Calculated properties

We ran DFT (r2SCAN) on an N vacancy with added 2 H near the interface of pseudomorphic Al0.25Ga0.75N on GaN(0001) (1.0 Å into the Al0.25Ga0.75N from interface 1, the Ga face, (0001), of GaN against Al0.25Ga0.75N) (remark: one site in one model; shallow levels aren't counted) and found that its stable defect charge at EF − EV = 0, with EV that of GaN is 3 e and its stable charge state for the Fermi level at the GaN conduction band minimum is 1 e.